Relaxed structures from a DFT study of randomly placed Ti atoms on Ta sites in Ta (Im-3m); 25.0 per 100 lattice sites

They can include metastable forms, forms that only their symmetry keeps from distorting, and reference structures, such as a clean host or a free molecule. Many lattices were held, and may come from another functional. Learned potentials proposed many of the starting structures, and made any amorphous part.

A periodic cell (150 Ta and 50 Ti atoms), relaxed in PBEsol with the lattice free:
200
Lattice="-3.26 -6.5229 -13.0443 3.2526 -13.0302 6.5161 -14.6423 -1.6312 4.8849" pbc="T T T"
Ti -4.896 -8.142 -11.409
Ta -6.497 -9.781 -9.754
Ti -3.267 -9.794 -9.774
Ta -6.512 -6.518 -9.747
Ta -3.262 -6.519 -9.739
Ta -1.631 -14.667 -8.16
Ta -8.146 -11.402 -8.16
Ta -4.883 -11.415 -8.151
Ta -14.617 -8.15 -8.156
Ta -8.166 -8.149 -8.179
Ta -4.872 -8.137 -8.167
Ta -1.635 -11.387 -8.141
Ti -11.401 -8.146 -8.147
Ta -4.884 -4.892 -8.143
Ti -6.536 -6.513 -6.562
Ti -3.233 -6.512 -6.552
Ta -6.514 -16.316 -6.53
Ta -3.247 -16.31 -6.532
Ta -13.036 -13.058 -6.533
Ta -9.775 -13.042 -6.524
Ta -6.515 -13.015 -6.532
Ta -3.236 -13.041 -6.507
Ti -16.262 -9.753 -6.536
Ta -13.052 -9.787 -6.497
Ta -9.749 -9.782 -6.519
Ti -6.51 -9.786 -6.521
Ta -3.293 -9.775 -6.536
Ta -13.013 -6.493 -6.492
Ta -9.743 -6.517 -6.524
Ta -8.15 -17.936 -4.909
Ta -4.889 -17.92 -4.901
Ta -1.63 -17.949 -4.879
Ta -14.638 -14.667 -4.877
Ti -11.418 -14.672 -4.89
Ti -8.105 -14.652 -4.934
Ti -4.896 -14.674 -4.894
Ta -1.641 -14.677 -4.889
Ta -14.66 -11.422 -4.904
Ta -11.4 -11.433 -4.91
Ta -8.147 -11.435 -4.9
Ta -4.882 -11.41 -4.869
Ta -1.633 -11.393 -4.891
Ti -4.866 -8.17 -4.86
Ta -1.666 -8.161 -4.914
Ta -14.634 -8.139 -4.901
Ta -11.396 -8.148 -4.903
Ta -8.136 -8.141 -4.883
Ta -8.139 -4.904 -4.887
Ta -1.596 -4.894 -4.883
Ti -4.903 -4.846 -4.905
Ta -9.802 -19.518 -3.27
Ta -6.518 -19.525 -3.267
Ta -13.015 -16.328 -3.28
Ti -9.766 -16.336 -3.28
Ta -6.534 -16.309 -3.272
Ta -13.007 -13.005 -3.258
Ta -6.532 -13.047 -3.264
Ti -3.217 -13.033 -3.311
Ta -0.022 -13.037 -3.279
Ti -13.04 -9.802 -3.26
Ta -9.779 -9.808 -3.278
Ta -6.525 -9.786 -3.294
Ta -3.23 -9.786 -3.25
Ta -16.231 -6.549 -3.273
Ti -13.037 -6.511 -3.274
Ta -9.783 -6.524 -3.271
Ta -6.505 -6.505 -3.274
Ti -3.249 -6.509 -3.254
Ti -6.508 -3.253 -3.258
Ta -3.26 -3.264 -3.272
Ta -3.246 -16.29 -3.245
Ta -0.003 -16.299 -3.241
Ti -9.774 -13.017 -3.25
Ti -16.252 -9.792 -3.241
Ta -11.429 -14.672 -1.665
Ti -4.924 -14.674 -1.654
Ti -4.915 -11.404 -1.691
Ta -4.89 -8.169 -1.679
Ta -14.65 -17.909 -1.644
Ta -11.396 -17.924 -1.631
Ta -8.14 -17.927 -1.632
Ta -4.898 -17.896 -1.638
Ti -14.633 -14.67 -1.639
Ti -8.074 -14.665 -1.605
Ta -1.645 -14.642 -1.637
Ta -14.639 -11.432 -1.591
Ta -11.386 -11.396 -1.617
Ta -8.105 -11.426 -1.639
Ti -1.616 -11.434 -1.634
Ti -11.365 -8.178 -1.606
Ta -1.601 -8.155 -1.63
Ta -14.665 -8.146 -1.62
Ta -8.159 -8.146 -1.647
Ta -14.675 -4.895 -1.632
Ti -11.353 -4.873 -1.637
Ta -8.164 -4.895 -1.646
Ta -4.89 -4.891 -1.649
Ta -1.63 -4.878 -1.631
Ta -1.634 -1.639 -1.616
Ta -13.031 -19.583 -0.026
Ta -13.001 -16.296 0.003
Ti -9.785 -16.292 -0.007
Ta -6.51 -16.294 0.003
Ti -3.263 -16.278 -0.01
Ti 0.038 -16.289 -0.019
Ta -9.774 -13.059 -0.032
Ta -0.025 -13.069 0.001
Ta -13.005 -13.042 -0.005
Ta -6.486 -13.034 -0.009
Ta -13.021 -9.77 -0.021
Ta -9.752 -9.796 0
Ta -6.493 -9.776 -0.022
Ti -3.25 -9.764 -0.017
Ta -0.03 -9.762 0
Ti -13.07 -6.524 0.014
Ta -9.763 -6.483 -0.003
Ta -6.508 -6.519 -0.013
Ta -3.258 -6.532 -0.031
Ta 0.006 -6.502 0.001
Ti -9.776 -3.278 0.013
Ta -6.522 -3.264 -0.03
Ta -3.264 -3.251 -0.015
Ta 0.01 -3.258 -0.005
Ti -3.245 -13.058 0.054
Ta -11.395 -17.942 1.619
Ta -8.126 -17.915 1.64
Ta -11.396 -14.661 1.634
Ta -8.142 -14.659 1.602
Ta -1.608 -14.693 1.614
Ta -4.905 -14.644 1.641
Ta 1.649 -14.641 1.613
Ti -14.636 -11.398 1.594
Ta -11.408 -11.403 1.626
Ta -8.113 -11.419 1.612
Ta -1.615 -11.412 1.634
Ti 1.61 -11.4 1.597
Ta -14.676 -8.175 1.61
Ta -4.889 -8.165 1.619
Ti -11.366 -8.132 1.587
Ta -8.146 -8.146 1.602
Ta -1.634 -8.14 1.623
Ta -14.643 -4.869 1.631
Ta -11.396 -4.914 1.623
Ta -8.129 -4.872 1.625
Ta -4.879 -4.86 1.623
Ta -1.633 -4.864 1.619
Ti -8.143 -1.62 1.635
Ti -4.886 -1.629 1.639
Ti -4.907 -11.408 1.653
Ta -6.515 -16.284 3.243
Ta -3.242 -13.067 3.214
Ta -6.517 -13.041 3.24
Ta -3.253 -9.76 3.242
Ta -13.02 -6.538 3.231
Ta -9.756 -6.528 3.246
Ta -6.514 -6.517 3.248
Ta -9.768 -3.265 3.232
Ta -12.993 -16.287 3.253
Ti -9.785 -16.293 3.262
Ta -13.042 -13.03 3.283
Ta -9.768 -13.039 3.264
Ta 0.019 -13.049 3.256
Ti -13.038 -9.767 3.271
Ti -9.748 -9.772 3.258
Ta -6.53 -9.772 3.26
Ta 0.007 -9.773 3.257
Ta -3.258 -6.513 3.256
Ta 0.001 -6.495 3.257
Ta -6.515 -3.256 3.262
Ta -13.001 -3.241 3.251
Ta -8.11 -14.657 4.869
Ta -11.386 -14.644 4.885
Ti -4.891 -14.645 4.867
Ta -1.648 -14.639 4.904
Ta -11.385 -11.415 4.863
Ta -8.133 -11.413 4.88
Ta -4.871 -11.427 4.862
Ti -1.641 -11.403 4.873
Ta 1.627 -11.395 4.874
Ta -1.625 -8.16 4.896
Ta -11.397 -8.143 4.87
Ta -8.138 -8.148 4.91
Ta -4.881 -8.146 4.905
Ta -11.39 -4.888 4.876
Ta -8.141 -4.872 4.89
Ti -9.761 -16.293 6.501
Ti -9.726 -13.011 6.502
Ta -6.541 -13.04 6.508
Ta -3.254 -13.019 6.527
Ta -0.005 -13.022 6.514
Ta 3.235 -13.042 6.483
Ta -12.996 -9.798 6.489
Ti -9.775 -9.79 6.498
Ta -6.517 -9.775 6.526
Ta -13.008 -6.501 6.513
Ta -11.391 -11.406 8.139
Ta -8.142 -11.391 8.142
Ti -11.408 -14.664 8.152
Ta -8.117 -14.66 8.155
Ti -9.745 -13.027 9.782

A periodic cell (150 Ta and 50 Ti atoms), relaxed in PBEsol with the lattice free:
200
Lattice="-0.0145 -6.5298 -13.0221 -13.0132 -6.5335 3.2429 -6.5056 13.0508 -6.514" pbc="T T T"
Ti -8.145 4.869 -17.9
Ta -16.273 0.003 -16.283
Ta -9.778 -0.007 -16.28
Ta -6.527 0.007 -16.261
Ta -6.471 3.25 -16.318
Ta -13.027 3.254 -16.275
Ta -9.791 3.268 -16.287
Ta -6.499 6.529 -16.278
Ta -17.903 -1.624 -14.669
Ti -14.64 -1.633 -14.667
Ta -11.429 -1.616 -14.653
Ta -8.144 -1.639 -14.657
Ta -4.891 -1.626 -14.664
Ta -17.913 1.63 -14.682
Ta -14.639 1.605 -14.667
Ti -11.393 1.615 -14.651
Ta -4.88 1.645 -14.661
Ta -8.164 1.665 -14.682
Ti -8.125 4.863 -14.65
Ta -11.365 4.869 -14.632
Ti -4.912 4.878 -14.634
Ti -16.296 -3.294 -13.054
Ta -3.261 -3.273 -13.066
Ta -16.272 -6.505 -13.046
Ta -13.04 -3.286 -13.012
Ta -9.775 -3.264 -13.03
Ta -6.524 -3.26 -13.027
Ti -16.277 0.021 -13.022
Ta -13.059 0.01 -13.019
Ta -9.732 0.001 -13.03
Ti -6.541 0.024 -13.037
Ta -3.287 0.008 -13.035
Ta -6.511 3.224 -13.016
Ta -16.262 3.259 -13.029
Ti -13.028 3.263 -13.033
Ta -9.785 3.253 -12.997
Ta -9.77 6.528 -13.027
Ta -6.509 6.536 -13.047
Ta -6.514 9.78 -13.028
Ta -14.661 -8.153 -11.406
Ta -11.376 -8.193 -11.408
Ti -8.171 -8.163 -11.393
Ta -4.882 -8.195 -11.41
Ta -14.658 -4.914 -11.405
Ta -11.396 -4.902 -11.401
Ta -8.149 -4.923 -11.405
Ta -4.887 -4.884 -11.407
Ta -1.637 -4.9 -11.389
Ta -14.65 -1.629 -11.416
Ta -11.397 -1.607 -11.403
Ta -8.148 -1.65 -11.391
Ti -4.872 -1.643 -11.385
Ti -1.663 -1.629 -11.407
Ta -17.903 1.624 -11.383
Ta -14.624 1.622 -11.394
Ti -11.39 1.581 -11.406
Ta -4.877 1.619 -11.397
Ta -8.163 1.655 -11.399
Ta -14.633 4.9 -11.375
Ti -11.402 4.925 -11.395
Ti -8.124 4.902 -11.404
Ta -4.906 4.91 -11.418
Ti -8.104 8.109 -11.401
Ta -13.03 -9.795 -9.773
Ta -9.77 -9.811 -9.769
Ta -13.016 -6.521 -9.79
Ta -6.498 -6.549 -9.775
Ta -3.273 -6.54 -9.764
Ta -16.258 -3.271 -9.787
Ti -13.027 -3.269 -9.778
Ta -6.515 -3.269 -9.769
Ta -16.266 -0.009 -9.801
Ta -13.034 -0.013 -9.772
Ta -9.737 0.005 -9.777
Ti -6.529 0.011 -9.751
Ta -3.279 0.015 -9.765
Ta -6.525 3.244 -9.768
Ta -16.256 3.266 -9.793
Ti -9.748 3.273 -9.772
Ta -3.267 3.269 -9.773
Ta -13.024 6.505 -9.77
Ta -9.755 6.506 -9.767
Ti -6.492 9.774 -9.788
Ta -9.774 -6.536 -9.747
Ta -9.786 -3.272 -9.75
Ta -3.261 -3.297 -9.739
Ti -13.056 3.275 -9.749
Ta -6.504 6.54 -9.727
Ta -11.417 -8.174 -8.15
Ta -8.143 -8.167 -8.18
Ta -14.671 -4.92 -8.159
Ta -8.144 -1.646 -8.153
Ta -4.856 -1.646 -8.163
Ti -17.89 1.619 -8.175
Ta -17.894 4.871 -8.157
Ta -11.408 4.921 -8.154
Ta -8.131 4.887 -8.166
Ti -11.368 8.154 -8.166
Ta -8.161 8.16 -8.171
Ta -11.39 -4.912 -8.146
Ta -8.131 -4.901 -8.126
Ta -4.899 -4.904 -8.142
Ta -1.629 -4.913 -8.126
Ta -14.642 -1.634 -8.143
Ta -11.393 -1.609 -8.145
Ti -1.651 -1.612 -8.119
Ta -14.665 1.641 -8.137
Ti -11.377 1.591 -8.123
Ta -8.158 1.627 -8.125
Ta -4.874 1.643 -8.131
Ti -14.656 4.885 -8.142
Ta -4.883 4.9 -8.129
Ti -16.267 6.534 -6.551
Ti -6.555 6.518 -6.559
Ta -13.027 -9.794 -6.513
Ti -9.77 -6.57 -6.546
Ta -6.518 -6.566 -6.527
Ti -13.034 -6.525 -6.526
Ta -13.012 -3.291 -6.538
Ta -6.492 -3.253 -6.515
Ti -3.264 -3.294 -6.515
Ti -9.777 -3.25 -6.524
Ta -16.275 -0.012 -6.503
Ta -13.034 -0.01 -6.517
Ta -9.745 -0.036 -6.505
Ti -6.501 -0.016 -6.514
Ta -3.289 0.001 -6.51
Ta -16.3 3.265 -6.514
Ta -13.02 3.273 -6.527
Ta -9.771 3.282 -6.54
Ta -6.515 3.266 -6.519
Ta -3.235 3.272 -6.508
Ta -13.042 6.544 -6.512
Ta -9.733 6.53 -6.537
Ta -9.745 9.784 -6.539
Ti -6.489 9.802 -6.49
Ta -6.509 13.035 -6.506
Ta -11.421 -8.151 -4.889
Ta -14.66 -4.918 -4.897
Ti -11.412 -4.917 -4.889
Ti -8.124 -4.916 -4.883
Ta -4.899 -4.935 -4.864
Ta -8.142 -1.661 -4.861
Ta -14.641 -1.648 -4.893
Ta -11.403 -1.649 -4.894
Ta -4.852 -1.645 -4.877
Ti -1.625 -1.597 -4.897
Ti -17.862 1.608 -4.866
Ta -14.669 1.641 -4.897
Ta -11.395 1.626 -4.918
Ta -8.132 1.635 -4.896
Ta -4.877 1.647 -4.892
Ta -1.634 1.613 -4.884
Ti -17.886 4.888 -4.889
Ta -14.676 4.88 -4.892
Ta -11.392 4.924 -4.906
Ta -8.117 4.902 -4.882
Ti -4.894 4.899 -4.882
Ta -4.893 8.13 -4.893
Ta -14.658 8.165 -4.887
Ti -11.356 8.153 -4.886
Ti -8.146 8.172 -4.859
Ta -13.005 -6.517 -3.268
Ta -9.78 -6.536 -3.251
Ti -13.014 -3.288 -3.255
Ta -9.794 -3.285 -3.282
Ta -6.5 -3.272 -3.264
Ta -3.227 -3.268 -3.265
Ti -16.227 -0.005 -3.269
Ta -13.031 -0.009 -3.258
Ta -9.775 -0.003 -3.273
Ta -6.497 -0.018 -3.289
Ta -13.015 3.272 -3.281
Ta -9.771 3.277 -3.271
Ta -6.494 3.261 -3.255
Ta -13.026 6.529 -3.292
Ta -3.249 0.004 -3.247
Ta -16.294 3.242 -3.234
Ti -3.245 3.237 -3.226
Ta -8.122 -4.905 -1.68
Ti -8.155 -1.632 -1.66
Ta -11.401 -4.903 -1.647
Ta -4.882 -1.662 -1.642
Ti -14.638 -1.649 -1.638
Ta -11.371 -1.645 -1.64
Ta -1.6 -1.636 -1.633
Ta -14.635 1.642 -1.644
Ta -11.39 1.638 -1.637
Ta -8.132 1.608 -1.64
Ta -4.891 1.618 -1.629
Ta -1.591 1.622 -1.625
Ta -13.002 -6.545 -0.017
Ta -13.029 -3.257 -0.032
Ta -9.742 -3.304 -0.031
Ti -6.533 -3.286 -0.024
Ti -12.996 -0.008 -0.014
Ta -9.788 0 -0.016
Ta -6.489 -0.032 -0.001
Ta -3.247 -0.018 -0.009
Ti -11.405 -4.892 1.619

A periodic cell (150 Ta and 50 Ti atoms), relaxed in PBEsol with the lattice free:
200
Lattice="0.0001 -6.5119 13.0452 -0.0028 -13.0314 -6.5265 16.265 0.0028 0.0015" pbc="T T T"
Ta 3.239 -13.028 -6.521
Ta 1.621 -11.42 -4.862
Ta 4.875 -11.44 -4.891
Ta 8.119 -11.414 -4.859
Ta 11.379 -11.418 -4.903
Ta 14.642 -11.398 -4.87
Ta -0.003 -13.051 -3.256
Ta 6.498 -13.07 -3.266
Ta 3.246 -13.036 -3.25
Ta 9.749 -13.041 -3.277
Ta 13.014 -13.022 -3.264
Ta 0.015 -9.777 -3.284
Ti 3.265 -9.787 -3.266
Ta 12.993 -9.788 -3.254
Ta 13.008 -6.533 -3.257
Ta 6.471 -9.774 -3.236
Ta 9.763 -9.78 -3.235
Ta 9.751 -6.509 -3.248
Ti 11.388 -14.657 -1.671
Ta 14.651 -8.15 -1.664
Ta 8.123 -4.856 -1.663
Ta 11.43 -4.878 -1.664
Ti 14.586 -4.882 -1.652
Ti 4.855 -14.667 -1.604
Ta 14.639 -14.663 -1.64
Ta 1.636 -14.643 -1.613
Ta 8.128 -14.629 -1.62
Ti 1.597 -11.417 -1.629
Ta 4.881 -11.445 -1.624
Ti 8.123 -11.426 -1.625
Ta 11.373 -11.441 -1.617
Ti 14.662 -11.399 -1.622
Ti 1.634 -8.143 -1.64
Ta 4.864 -8.119 -1.64
Ta 8.128 -8.142 -1.636
Ta 11.376 -8.136 -1.625
Ti 1.693 -4.872 -1.624
Ta 4.835 -4.858 -1.617
Ta 0.01 -16.277 -0.018
Ti 13.026 -16.253 -0.019
Ta -0.003 -13.05 0.008
Ta 13.018 -13.068 0.007
Ta 3.25 -13.024 0.011
Ta 6.494 -13.025 0.014
Ta 9.756 -13.042 0.016
Ta 3.288 -9.767 -0.014
Ti 6.465 -9.758 0.004
Ti 9.772 -9.778 -0.003
Ta 12.993 -9.777 -0.009
Ta 16.256 -9.755 0.009
Ta 3.248 -6.515 -0.023
Ta 6.521 -6.49 -0.016
Ti 9.75 -6.472 -0.014
Ta 13.02 -6.516 -0.001
Ti 16.261 -6.506 -0.045
Ta 3.225 -3.261 0.024
Ti 9.753 -3.258 -0.019
Ti 16.255 -3.252 0.019
Ti 6.517 -3.249 -0.038
Ta 13.038 -3.244 -0.014
Ta 6.509 -0.03 0.009
Ta 9.751 -0.023 0.022
Ta 13.024 -0.001 0.004
Ta 16.257 -0.011 0.015
Ti 1.63 -14.682 1.649
Ta 4.869 -14.665 1.622
Ta 8.136 -14.659 1.624
Ta 14.645 -14.682 1.644
Ta 1.63 -11.386 1.624
Ta 4.87 -11.399 1.637
Ta 8.126 -11.401 1.618
Ta 11.389 -11.435 1.63
Ta 14.638 -11.402 1.604
Ti 1.635 -8.146 1.593
Ta 4.85 -8.097 1.624
Ta 8.139 -8.122 1.627
Ta 11.386 -8.142 1.619
Ta 14.651 -8.144 1.613
Ta 1.651 -4.904 1.581
Ti 4.859 -4.894 1.62
Ta 8.12 -4.874 1.629
Ta 11.402 -4.851 1.626
Ta 14.629 -4.883 1.628
Ta 1.65 -1.627 1.604
Ti 4.839 -1.612 1.618
Ta 8.127 -1.633 1.627
Ti 11.408 -1.64 1.649
Ta 14.624 -1.638 1.638
Ti 11.385 -14.65 1.669
Ta 6.493 -9.757 3.232
Ta 9.765 -9.786 3.247
Ta 16.26 -9.759 3.24
Ti -0.002 -6.504 3.238
Ta 9.772 -6.489 3.231
Ta 13.037 -6.509 3.247
Ta 0.034 -3.271 3.233
Ta 3.257 -16.308 3.262
Ta 6.508 -16.301 3.264
Ta 9.757 -16.281 3.253
Ta 13.012 -16.289 3.275
Ta 16.26 -16.294 3.305
Ta 3.26 -13.02 3.259
Ta 6.524 -13.031 3.261
Ti 9.745 -13.037 3.286
Ta 13.016 -13.039 3.275
Ta 16.255 -13.036 3.258
Ta 3.241 -9.758 3.254
Ta 13.03 -9.775 3.252
Ta 3.23 -6.474 3.274
Ta 6.497 -6.484 3.256
Ti 3.192 -3.298 3.252
Ta 9.72 -3.256 3.261
Ta 13.028 -3.264 3.274
Ti 6.553 -3.249 3.283
Ta 4.868 -17.953 4.893
Ta 1.623 -17.948 4.896
Ta 8.151 -17.936 4.895
Ti 11.393 -17.914 4.897
Ti 14.605 -17.904 4.907
Ta 4.88 -14.663 4.898
Ta 8.13 -14.678 4.903
Ta 11.39 -14.692 4.879
Ta 14.63 -14.679 4.913
Ta 1.633 -14.645 4.869
Ti 1.619 -11.389 4.9
Ta 4.869 -11.381 4.889
Ta 8.142 -11.382 4.892
Ta 11.391 -11.381 4.893
Ta 14.651 -11.398 4.895
Ti 1.62 -8.143 4.91
Ta 4.858 -8.132 4.889
Ta 8.136 -8.128 4.862
Ta 11.393 -8.129 4.862
Ta 14.656 -8.126 4.918
Ta 1.587 -4.902 4.895
Ta 4.885 -4.866 4.865
Ta 8.127 -4.895 4.886
Ta 11.404 -4.873 4.884
Ti 14.665 -4.893 4.895
Ti 0.017 -16.282 6.549
Ta 3.227 -16.295 6.545
Ta 6.503 -16.304 6.533
Ta 9.757 -16.281 6.54
Ta 13.018 -16.288 6.539
Ta 3.247 -13.033 6.528
Ta 6.53 -13.02 6.516
Ti 9.765 -13.047 6.502
Ta 12.996 -13.031 6.507
Ta 16.261 -13.043 6.527
Ta 3.235 -9.753 6.545
Ta 6.527 -9.759 6.507
Ta 13.002 -9.761 6.515
Ta 16.259 -9.768 6.549
Ti 9.77 -9.732 6.524
Ta 0.031 -6.504 6.539
Ti 3.235 -6.482 6.522
Ta 6.489 -6.504 6.513
Ta 9.773 -6.501 6.518
Ta 13.004 -6.509 6.505
Ti 3.23 -3.313 6.533
Ta 6.512 -3.27 6.515
Ti 9.747 -3.259 6.522
Ta 1.625 -11.404 8.131
Ta 4.892 -11.369 8.137
Ta 1.586 -8.141 8.124
Ti 4.905 -8.138 8.143
Ti 14.633 -8.12 8.13
Ti 14.646 -4.873 8.143
Ta 4.887 -14.653 8.153
Ta 8.126 -14.663 8.174
Ta 1.603 -14.642 8.184
Ta 11.4 -14.649 8.17
Ti 14.641 -14.643 8.177
Ta 8.146 -11.387 8.154
Ti 11.394 -11.403 8.172
Ta 14.609 -11.415 8.166
Ta 8.108 -8.128 8.17
Ta 11.427 -8.105 8.151
Ta 1.595 -4.857 8.174
Ta 4.879 -4.915 8.174
Ta 8.142 -4.882 8.151
Ti 11.408 -4.887 8.161
Ti 16.259 -9.808 9.744
Ti 3.224 -9.738 9.722
Ta 0.014 -12.983 9.8
Ta 3.254 -13.008 9.762
Ta 6.503 -13.007 9.786
Ta 6.494 -9.774 9.802
Ta 9.775 -9.749 9.771
Ta 13.025 -9.728 9.784
Ti 0.001 -6.481 9.778
Ta 3.201 -6.536 9.765
Ta 6.514 -6.509 9.782
Ta 9.775 -6.508 9.774
Ta 13.033 -6.514 9.796
Ti 1.601 -8.122 11.437
Ti 4.843 -8.132 11.419
Ti 8.149 -8.131 11.378
Ta 11.392 -8.112 11.421
Ta 14.654 -8.132 11.401
